Calculated properties

Crystal; Symmetry; Case; Method; Result
K2LiTiCl6; P-3m1, #164; -; GGA-PBEsol; net magnetic moment μ 0.10 μB/atom
CrMn3Ni2; Amm2, #38; 12 GPa; r²SCAN; mean atomic volume 10.1 A^3/atom
V3B4; Immm, #71; uniaxially strained by -1.5% along [001]; r²SCAN; "longest B bond length in the first coordination shell 1.751 Å; ⟨ε⊥⟩ 0.269 %"
RuCu3Al3; R3m, #160; uniaxially strained by +1% along [11-20]; HSE; "density of states N(E) averaged over approximately EF ± 0.2 eV 0.362 states/eV per atom; strain-induced change in total energy 0.607 meV atom⁻¹; uniaxial normal stress (compression negative) 1.213 GPa"
ScPt5Sb; P4/mmm, #123; -; PBEsol+SOC; ΔEf -0.70 eV atom⁻¹
AgPS; Pnma, #62; under +1.5% shear between [010] and [100]; r²SCAN; "strain-induced change in total energy 0.068 meV atom⁻¹; shear stress component 0.072 GPa"
CoCu; Amm2; -; PET-OMat-S (machine-learned potential); bulk modulus B 167 GPa
Y4AuZn; P4/mmm, #123; (001) plane strained biaxially by +2.4%; BEEF-vdW; "density of states N(E) averaged over approximately EF ± 0.2 eV 1.639 states/eV per atom; strain-induced change in total energy 7.136 meV atom⁻¹; half-trace of the in-plane stress tensor (compression negative) 1.611 GPa"